First-principles data

Calculations on KAl3(SO4)2(OH)6 (space group R-3m) with r2SCAN+rVV10 yield a polycrystalline shear modulus G of 57.0 GPa, a Young's modulus of a randomly oriented polycrystal of 135 GPa, an isotropic Poisson ratio ν of 0.186, an elastic stiffness coefficient c11 of 203 GPa, an elastic stiffness coefficient c12 of 54.1 GPa and an elastic stiffness coefficient c13 of 31.2 GPa.